Simulation summary

- HfIr in Cmmm, No. 65: r²SCAN average DOS within approximately ±0.4 eV of the Fermi level 0.530 states/eV per atom, frequency of the highest optical mode at Γ in the computed cell 182.9 cm^-1
- ZnAl4Si in I41/amd, No. 141: BLYP average DOS within approximately ±0.4 eV of the Fermi level 0.378 states/eV per atom
- In3Bi2 in C2/m: GGA-PBEsol average DOS within approximately ±0.4 eV of the Fermi level 0.418 states/eV per atom
- GaBiS in C2/m, No. 12: rVV10 average DOS within approximately ±0.4 eV of the Fermi level 0.083 states/eV per atom, frequency of the highest optical mode at Γ in the computed cell 276.2 cm^-1
- In6S2Se2Te5 in C2/m, on the lattice of Sb6S2Se2Te5: rVV10 average DOS within approximately ±0.4 eV of the Fermi level 0.321 states/eV per atom
- ZrTaAlC in Cm, No. 8: r2SCAN+SOC average DOS within approximately ±0.4 eV of the Fermi level 0.329 states/eV per atom, energy of mixing ΔE_mix (reference states: Zr2AlC and Ta2AlC, both in space group R3m) 6.298 meV/atom
- LaW2Ge2C in P4/mmm, No. 123: GGA-PBEsol average DOS within approximately ±0.4 eV of the Fermi level 0.465 states/eV per atom, frequency of the highest optical mode at Γ in the computed cell 736.5 cm^-1
- In2B2As3Sb in Cm, No. 8: GGA-PBEsol average DOS within approximately ±0.4 eV of the Fermi level 0.215 states/eV per atom
- Ga2InNAs2 in Cm, No. 8: r2SCAN+rVV10 average DOS within approximately ±0.4 eV of the Fermi level 0.057 states/eV per atom
- Zr2Ge in I4/mcm, No. 140: r²SCAN average DOS within approximately ±0.4 eV of the Fermi level 0.486 states/eV per atom, frequency of the highest optical mode at Γ in the computed cell 255.1 cm^-1
- AgPd in P4/mmm, No. 123, 3/3 superlattice: HSE average DOS within approximately ±0.4 eV of the Fermi level 0.592 states/eV per atom
- Ta2NbVS8 in Pmm2, No. 25: HSE06+D3(BJ) average DOS within approximately ±0.4 eV of the Fermi level 0.148 states/eV per atom, spin polarization near the Fermi level 7.23 %, maximum local spin moment 1.460 μ_B
- Ba2Sr2InGa3Al4 in I4mm, No. 107, [110]–[001] shear strain: +4.5%: r²SCAN average DOS within approximately ±0.4 eV of the Fermi level 0.290 states/eV per atom, E(ε) − E(0) 4.483 meV/atom, tangential stress 1.155 GPa
- Cr3Si-type Mo3Pt: GGA-PBEsol average DOS within approximately ±0.4 eV of the Fermi level 0.957 states/eV per atom, shear modulus (VRH average) 96.11 GPa, VRH Young's modulus 259.8 GPa, c11 533.7 GPa, c12 171.4 GPa, c44 61.08 GPa
- Ta2TiSi3C6 in P3m1, No. 156, [0001]–[11-20] shear strain: +3.6%: r2SCAN+SOC average DOS within approximately ±0.4 eV of the Fermi level 0.284 states/eV per atom, E(ε) − E(0) 2.752 meV/atom, tangential stress 2.017 GPa
- VMo3Cu4Al4 in I4mm, No. 107, at 16 gigapascals: r²SCAN average DOS within approximately ±0.4 eV of the Fermi level 0.445 states/eV per atom
- ZrMoN2 in P312, No. 149: r²SCAN average DOS within approximately ±0.4 eV of the Fermi level 0.320 states/eV per atom
- Ge3C in P-4m2, No. 115: GGA-PBEsol average DOS within approximately ±0.4 eV of the Fermi level 0.141 states/eV per atom, mixing enthalpy (reference states: Ge and C, both in space group Fd-3m) 527.6 meV/atom
- InVSe2 in P-6m2: GGA-PBEsol average DOS within approximately ±0.4 eV of the Fermi level 0.525 states/eV per atom
- FrPdO2 in Cmcm, No. 63: HSE average DOS within approximately ±0.4 eV of the Fermi level 0.432 states/eV per atom
- Mg2IrAl3 in P63/mmc, No. 194: GGA-PBEsol average DOS within approximately ±0.4 eV of the Fermi level 0.398 states/eV per atom, shear modulus (VRH average) 53.39 GPa, VRH Young's modulus 136.9 GPa, c11 157.9 GPa, c12 71.36 GPa, c13 67.58 GPa
- Cd7STe6 in R-3m, No. 166: r²SCAN (remark: doubtful) average DOS within approximately ±0.4 eV of the Fermi level 0.335 states/eV per atom
- Mg3Y6Al2In in Immm, No. 71: rev-vdW-DF2 average DOS within approximately ±0.4 eV of the Fermi level 0.653 states/eV per atom
- Sc4HfZrIn2 in I4/mmm, No. 139: LAK average DOS within approximately ±0.4 eV of the Fermi level 0.868 states/eV per atom
- Y6BiO12 in R-3, -3% biaxial strain in the (11-20) plane: r²SCAN average DOS within approximately ±0.4 eV of the Fermi level 0.524 states/eV per atom, E(ε) − E(0) 20.16 meV/atom, mean in-plane stress σ∥ (positive = tensile) -7.996 GPa
- Al2InP3 in P6322, -3.6% biaxial strain in the (10-10) plane: GGA-PBEsol average DOS within approximately ±0.4 eV of the Fermi level 0.254 states/eV per atom, E(ε) − E(0) 21.66 meV/atom, mean in-plane stress σ∥ (positive = tensile) -6.070 GPa
- Pb6Se5 in C2/m, No. 12: GGA-PBEsol average DOS within approximately ±0.4 eV of the Fermi level 0.236 states/eV per atom, shear modulus (VRH average) 16.77 GPa, VRH Young's modulus 43.93 GPa, frequency of the highest optical mode at Γ in the computed cell 144.2 cm^-1, Poisson's ratio (Voigt–Reuss–Hill average) 0.309, longitudinal acoustic velocity (polycrystalline average) 2.685 km s⁻¹
- HfMoN2 in P-6, No. 174: GGA-PBEsol average DOS within approximately ±0.4 eV of the Fermi level 0.197 states/eV per atom, shear modulus (VRH average) 159.7 GPa, VRH Young's modulus 404.6 GPa, c11 479.7 GPa, c12 211.6 GPa, c13 153.8 GPa
- Ti6MoWCo4 in I4/mmm, No. 139: PBEsol+SOC average DOS within approximately ±0.4 eV of the Fermi level 0.957 states/eV per atom
- Ba2Br5 in Ibam, No. 72, under biaxial strain of -0.75% in the (001) plane: r2SCAN+SOC average DOS within approximately ±0.4 eV of the Fermi level 0.224 states/eV per atom
- Ca4La3YZn4 in Cm, No. 8: HISS+SOC average DOS within approximately ±0.4 eV of the Fermi level 0.793 states/eV per atom, energy of mixing ΔE_mix (reference states: CaLaZn and CaYZn, both in space group I4mm) 6.417 meV/atom
- copper gallium telluride in Cm, No. 8: PBEsol+D3 average DOS within approximately ±0.4 eV of the Fermi level 0.204 states/eV per atom